Calculated properties

| Crystal | Symmetry | Case | Theory | Remark | Result |
|---|---|---|---|---|---|
| reconstruction of clean monoclinic HfO₂(001) in which 2 Br were then put in place of O at 2.8 per nm² | - | recoil ejection of HfBr from the surface, E_recoil = 15.04 eV applied to HfBr as a whole, directed along the outward surface normal, 3 Hf-O and 1 Hf-Br surface bonds, Hf 2.47 Å below the topmost atom, 1.06 nm² cell, 0 K, single trajectory | r2SCAN molecular dynamics | may be off, as the trajectory didn't conserve energy well | increase in potential energy at t = 16.01 fs 1.44 eV; increase in potential energy at t = 32.74 fs 3.97 eV; increase in potential energy at t = 53.48 fs 6.02 eV; increase in potential energy at t = 76.13 fs 7.67 eV; increase in potential energy at t = 106.55 fs 9.32 eV; increase in potential energy at t = 145.48 fs 10.59 eV |
| reaction MoH2Cp2(g) + 26/3 O3(g) → Mo(s) + 10 CO2(g) + 6 H2O(g) | - | - | RPBE//rev-vdW-DF2 | this method missed its lab check, putting depositions too far uphill | electronic energy change of the reaction, ΔE -67.14 eV; free energy of reaction, ΔGr, at 200 °C and a partial pressure of 1 bar for each gas -70.82 eV; free energy of reaction, ΔGr, at 300 °C and a partial pressure of 1 bar for each gas -71.71 eV; free energy of reaction, ΔGr, at 400 °C and a partial pressure of 1 bar for each gas -72.58 eV |
| In-Ga-Zn oxide (amorphous, 3:2:1 metal atomic ratio) | - | O atom (bonded to 1 In, 1 Ga and 1 Zn; 2.66 Å from the defect) at an O vacancy with one H 2.4 Å away (charge -1; as H on metal; the missing O was bonded to 1 In, 1 Ga and 2 Zn; the metals nearest to the vacant site are In at 1.7 Å, In at 1.9 Å, Ga at 2.5 Å, In at 2.5 Å and In at 3.4 Å) | LAK on r2SCAN geometries | such values missed their lab check; a learned potential made the glass; it may ionize in a larger cell; metals trap two of the electrons, and in HSE06 such forms are almost never as stable as charge +1 | ¹⁷O QCC (C_Q) -4.31 MHz |
| aqueous conversion of [FeCl2(OH)(H2O)2]⁻ (trigonal bipyramidal, quintet) to [FeCl2(OH)(H2O)]⁻ (tetrahedral, quintet) | - | equation balanced using liquid H2O | ωB97M-V/SMD//B3LYP-D4 with 12 explicit outer waters and a learned potential's vibrations | not checked against measurements; unsure by about 10 kJ/mol | standard Gibbs energy change at 25 °C 7.0 kJ mol⁻¹ |
| amorphous In-Zn oxide (In:Zn = 2:1) | - | O atom (bonded to 4 In and 1 Zn at 2.08 to 2.42 Å), defect-free, quenched sample 5 | DFT (r2SCAN) | such values missed their lab check; a learned potential made the glass | ¹⁷O QCC (C_Q) 2.53 MHz; electric-field-gradient (EFG) asymmetry η 0.62 |
| H-terminated Si(110) (apart from the reaction site) | - | band of the twist of BH2 bonded to two Ge (mixed with the wag of H bonded to B and Ge; one mode per cell) at the reacting site after the step B2H6(g) → BH3* + BH3(g) (at two bonded surface atoms (bare Ge and bare Ge)), cell area 1.3 nm² | r2SCAN+rVV10 | not checked against measurements; the product may have lower forms | IR intensity per cell with the field normal to the surface 0.6 km/mol |
| Nb₂N | P3̄1m, no. 162 | interstitial F (Fᵢ) diffusion, (001) in-plane, fastest direction overall, F₂ gas at 1 bar, extrapolated from infinite dilution assuming no compound forms | PBEsol + harmonic transition-state theory on rescaled r2SCAN geometries and vibrations | not checked against measurements; one hop wasn't confirmed by a DFT saddle, so a barrier may be higher | log10 permeability in atoms/(m·s) at 400 °C 15.8; log10 permeability in atoms/(m·s) at 800 °C 16.5 |
| isolated (101̄0)-oriented La₂O₃ film with 8 cation layers, taken from the hexagonal P-3m1 structure | - | indices based on a 3.9 × 3.9 × 6.1 Å unit cell, bare surfaces | one-shot HSE06 on r2SCAN+rVV10 orbitals and geometries | not checked against measurements; the k-mesh can miss a band edge | EA (bulk band edge, higher-vacuum-level surface) 0.95 eV; bulk-referenced electron affinity (lower-vacuum-level side) 0.92 eV |
| wurtzite GaN | - | vacancy–S complex (V_N–S_N), charge 0, Cs symmetry, local vibrational mode: the 3rd highest of 3, in a phonon gap | DFT (r2SCAN) | its lab check passed, but had no case like this; the structure may be metastable in r2SCAN | harmonic wavenumber ν̃ 354 cm^-1 |
| bare Ru(0001) | - | band of the antisymmetric deformation of CH3 bonded to N (2 modes per cell) at the reacting site after the step NMe2* → NMe* + CH3* (earlier: NMe2 is adsorbed alone), 1.0 nm² cell | DFT (PBEsol) | such values missed their lab check in r2SCAN+rVV10; the product may have lower forms | mean harmonic wavenumber weighted by IR intensity 1385 cm^-1 |
| (111) surface of germanium with every outermost atom terminated by a single hydrogen atom | - | etch step (*Ge)GeF3 + HF(g) + H2O(g) → *GeH + GeF4(g) + H2O(g) (HF breaking the last Ge-Ge back bond, with H2O as the proton's relay; once the site has reacted with 2 HF), 1.25 nm² surface cell | RPBE//r2SCAN+rVV10 | r2SCAN+rVV10 missed its lab check on barriers; a barrierless path may exist; a lower path may exist; may include the relief of strain in an etched pit; other bonds change too | E(TS) − E(adsorbed products) 1.14 eV |
| adsorbed antimony cluster of 6 atoms on single-layer MoTe₂ | - | energetically best mounded or standing shape | r2SCAN+rVV10 | - | shortest Sb-Sb distance in the cluster 2.85 angstrom; min. distance to a surface tellurium atom 3.76 angstrom; total Bader charge of the cluster 0.04 e; net Hirshfeld spin moment of the cluster 0.0 μ_B; adhesion energy relative to the free cluster frozen in its supported geometry (positive = bound) 0.96 eV |
| amorphous Ga-Zn oxide (Ga:Zn = 1:1) | - | O atom (bonded to 2 Ga and 1 Zn; 3.56 Å from the defect) at interstitial H (charge -1; as a hydroxyl; nearest metals Zn at 2.4 Å, Zn at 2.4 Å, Zn at 2.5 Å, Zn at 2.6 Å and Ga at 2.7 Å) | DFT (r2SCAN) | such values missed their lab check; a learned potential made the glass; metals trap two of the electrons; includes a lasting rearrangement of the glass | ¹⁷O QCC (C_Q) 5.39 MHz; electric-field-gradient (EFG) asymmetry η 0.46 |
| amorphous SiOCN with 11 at.% H (Si₄₀O₄₀N₁₈C₁₀H₁₄ model) | - | reaction Si-C + HCl → Si-Cl + H-C of one molecule with one Si-C bond, for one 1.98 Å Si–C bond selected for low transition-state energy, attacked Si coordinated by 3 O and 1 C, leaving C by 2 H and 2 Si, at 101°, 102° and 140° to the breaking bond | transition-state theory on r2SCAN+rVV10 | not checked against measurements; the glass is a bond-switching model; includes a lasting rearrangement of the glass; a higher saddle may lie on the way; no tunnelling or back reaction | log₁₀ k_eff (effective rate per bond in s⁻¹, equilibrium with 1 bar gas, 400 °C) 0.1; log₁₀ k_eff (effective rate per bond in s⁻¹, equilibrium with 1 bar gas, 900 °C) 2.9 |
| wurtzite-phase Al₀.₆₇Sc₀.₃₃N(0001) layer between two molybdenum (110) contacts held at the same potential | - | 8 cation planes thick, ordered alloy with zigzag chains of the rarer cation, bcc Mo strained to fit the film, abrupt single-domain model, with Al in place of all the outermost cations at its top interface, polarized toward the top interface | LDA on r2SCAN+rVV10 geometries | not checked against measurements | through-thickness electric field in the film (positive along P, negative against it) 2.1 MV/cm |
| a shorted capacitor of polar (Pca21) HfO2 (001) between O-ended IrO2(100) electrodes | - | 8 cation planes thick, rutile IrO2 strained to fit the film, abrupt single-domain model, polarization counted from cubic fluorite, polarized from bottom to top, with one O moved from the film's outermost layer into the electrode at the top interface, one per 79 Å², neutral cell, planes counted from the interface that the polarization points away from | r2SCAN+rVV10 | not checked against measurements; the electrode is strained by up to 5.1%; the film became distorted at an interface | mean Bader charge per cation in cation plane 7 2.65 e; mean Bader charge per cation in cation plane 8 2.59 e |
| aqueous cleavage of the Sn-O bond of Sn(OH)₃-OZn(OH)(H₂O)₂ (a cluster model of an oxide of In, Ga, Zn or Sn, such as IGZO or ITO) by HF | - | 3 additional explicit water molecules, 1 M etchant, pathway in which the metal first binds the incoming group | ωB97M-V/C-PCM//B3LYP-D4 | this method missed its lab check; the change with temperature is unreliable; the metal has fewer neighbors than in many solids, so may react far more easily than its film; the metal may hold too few waters; ωB97M-V's barriers on metals are below measured ones; forms with a further bridge, which can be much lower, were left out | lg(k/s⁻¹) per bond from Eyring theory at 80 °C and c(etchant) = 1 mol/L 3.8 |
| reduced-density amorphous InGaZnO₄ (ρ = 4.75 g cm⁻³) | - | O atom (neighbours Ga at 1.83 Å (which has 4 O), Zn at 1.98 Å (4 O), In at 2.09 Å (5 O)), non-defective cell, melt-quench realization 7, spectrum broadened by 1 eV, photon energies calibrated using the experimental ZnO peak | r2SCAN with a full core hole | such values missed their lab check; a learned potential made the glass | photon energy at which the O K-edge absorption cross section first reaches 0.25 Mb 531.54 eV; center of gravity of the O K-edge absorption from 528 to 548 eV 538.61 eV; X-ray absorption peak energy Ep (O K edge, 1st of 3 peaks) 533.4 eV; E_peak (O K-edge XAS, 2nd of 3 peaks) 536.4 eV; position of the 3rd of 3 oxygen K-edge X-ray absorption peaks 546.5 eV |
| amorphous oxide of In and Ga in the atomic ratio 1:5 | - | Ga atom (bonded to 5 O at 1.86 to 1.98 Å) (the higher in coupling of 2 such), quenched sample no. 7, free of defects | DFT (r2SCAN) | such values missed their lab check; a learned potential made the glass | ⁷¹Ga QCC (C_Q) -13.6 MHz; electric-field-gradient (EFG) asymmetry η 0.84 |
| gas-phase protolysis MoH2Cp2 + HBr → MoHCp2Br + H2 | - | - | PW6B95-D3(BJ)//ωB97X-D3(BJ) | the same calculation in ωB97M-V missed its lab check on transition metals' reaction enthalpies | enthalpy of reaction at 298 K -73.1 kJ mol⁻¹ |
| reaction Ta(cyclo[CCHCHCHCH])(Cp)* → Ta(Cp)* + cyclo[CCHCHCHCH]* on N-terminated ε-TaN(10-11) | - | - | optB88-vdW//rev-vdW-DF2 | the same calculation in rev-vdW-DF2 missed its lab check; an adsorbate's ring lies on the surface, and has nearly left its metal; a much lower path may exist | barrier height from the adsorbed reactant to the transition state 1.57 eV |
| bare α-Al2O3(0001) | - | reaction SiH2(NHtBu)2 → SiH2(NHtBu)* + NHtBu* (dissociative adsorption), 1.37 nm² cell | r2SCAN+rVV10 | - | ZPE correction to the activation energy relative to the adsorbed state -0.06 eV; ZPE(TS) − ZPE(separated reactants) 0.05 eV |
| diffusive transport of germanium along the Ir(111)/TiN(111) coincidence interface (TiN terminated by Ti) | - | 16:13 lattice match, 13.9° rotation, strains of 0.8% and 0.8% in TiN | DFT (r2SCAN) | this method missed its lab check; an idealized interface; metastable, as the host can rebuild around the defect | activation energy Q for diffusion parallel to [1̄01], incl. any defect formation 3.37 eV; activation energy Q for diffusion parallel to [12̄1], incl. any defect formation 3.37 eV; minimum activation energy over directions, referenced to bulk diffusion -0.12 eV; segregation-corrected activation energy difference, Qgb + E_seg − Q_bulk (easiest direction) -0.37 eV |
| amorphous Si₂N₂O surface bearing 1.7 NH₂ groups, 3.4 OH groups and 3.4 NH groups per square nanometer | - | etch step (*N)(*O)2Si(OH) + H2O(g) → (*O)2Si(OH)2 + *NH (H2O breaking the Si-N back bond), four-coordinate Si site, Si-O = 1.62/1.63/1.63 Å and Si-N = 1.71 Å in the initial state, 1.71 Å bond dissociates, 1.18 nm² periodic cell | RPBE//r2SCAN+rVV10 | not checked against measurements; its edge-sharing tetrahedra may be unusually reactive; one patch of a glass that a learned potential made; one site of one small amorphous model; the surface is metastable, as it has a lower form | E_rxn (product minus isolated reactants) 0.45 eV |